Simulation summary

Task: estimate the HSE06 hybrid DFT result for a pair made of As at the Si position and P at the Si position (As_{Si}–P_{Si}) in 4H-carborundum [P6₃mc, No. 186] (lowest formation energy configuration for each q) (remark: the pair may not be bound; not checked against measurements).
Answer: relaxation volume ΔV_rel of the +2 charge state, Fermi energy at the valence band edge -0.6 Å^3, relaxation volume ΔV_rel of the +2 charge state, Fermi energy at the conduction band edge 0.2 Å^3, ∂E^f/∂ε_biax, (001) plane, tensile ε > 0, q = +2, EF = VBM -52 meV/%, strain derivative of the defect formation energy for uniaxial stress along [100] (tensile strain positive), charge state +2, EF at the VBM, minimum over defect orientations -21 meV/% and max. dE_f/dε over orientations (uniaxial stress ∥ [100], tensile ε > 0, q = +2, EF = E_VBM) -18 meV/%